Within r2SCAN+rVV10, the reaction Si-H + HF → Si-F + H2 of one molecule with one Si-H bond in a-Si:H with C_H = 10 at.% (simulation cell: H₁₂Si₁₀₈) (at one 1.5 Å bond picked as typical, with the attacked Si bonded to H at 1.50, Si at 2.35, Si at 2.36 and Si at 2.36 Å, and the leaving H to 1 Si, in the product) (remark: a learned potential made the glass) is found to have a q_Bader(attacked Si) of 0.70 e and a partial charge (Bader) on the molecule's F of -0.90 e.
CH₃CH₂CH₃/TiN(100) with mixed N/Ti termination was studied in RPBE//rev-vdW-DF2 (remark: the same calculation in rev-vdW-DF2 missed its lab check), where its adsorption energy (negative values indicate binding) equals 0.23 eV and its ΔE_form (ref. CH₄(g) and H₂(g)) equals 1.83 eV.
Within ωB97X-D3(BJ), gaseous Sc(OMe) (name: methoxoscandium) is found to have a Sc-O internuclear distance of 1.802 Å.
Within DD-PBE0 on HSE06 geometries, a Si vacancy defect neighboring interstitial Li in α-quartz silicon(IV) oxide (space group P3₂21) (defect charge -2, electron spin 1/2, point symmetry ~C1) (remark: HSE06, which gave the structure, may spread the hole too far) is found to have a total lithium spin population of -0.01 electrons, a total oxygen spin population of 1.00 electrons and a total silicon spin population of 0.01 electrons.